Simulation summary

the cubic SrZrO$_{3}$(100)/orthorhombic PdP$_{2}$O$_{6}$(010) interface was studied in r2SCAN+rVV10, where its smallest cross-interface atomic separation equals 2.24 Å.
the cubic NiSi$_{2}$(111)/trigonal CaIr$_{2}$P$_{2}$(0001) interface was studied in r2SCAN+rVV10, where its smallest cross-interface atomic separation equals 2.20 Å and its interface dipole equals 0.472 eV.
Within r2SCAN+rVV10, the cubic Na(110)/tetragonal MgF$_{2}$(110) interface is found to have a smallest cross-interface atomic separation of 2.43 Å and an interface dipole of -0.386 eV.
the cubic ScAs(100)/hexagonal MoS$_{2}$(0001) interface was studied in r2SCAN+rVV10, where its smallest cross-interface atomic separation equals 3.20 Å and its interface dipole equals -0.209 eV.
Within r2SCAN+rVV10, the hexagonal PtSn(10-11)/cubic GaSb(100) interface is found to have a smallest cross-interface atomic separation of 2.47 Å and an interface dipole of 0.841 eV.
Within r2SCAN+rVV10, the tetragonal NbRu(101)/tetragonal PbBrF(001) interface is found to have a smallest cross-interface atomic separation of 2.61 Å and an interface dipole of -0.0626 eV.
Within r2SCAN+rVV10, Fm-3m Co2FeAl(100) on Pnma BiCuS2(001) is found to have a smallest cross-interface atomic separation of 2.17 Å and an interface dipole of -0.635 eV.
the orthorhombic Nb$_{2}$C(011)/orthorhombic RuAs$_{2}$(010) interface was studied in r2SCAN+rVV10, where its smallest cross-interface atomic separation equals 2.00 Å and its interface dipole equals -1.02 eV.